Computed values

HISS run on Au2AgZn (space group P4mm) finished: mean density of states in a window of roughly ±0.2 eV centred on EF = 0.213 states/eV per atom, average Fermi velocity = 14.47 10⁵ m/s
rVV10 run on NbV2S6 (space group R-3) finished: mean density of states in a window of roughly ±0.2 eV centred on EF = 0.592 states/eV per atom, degree of spin polarisation around EF = 21.57 %, maximum site-projected spin moment = 0.774 Bohr magnetons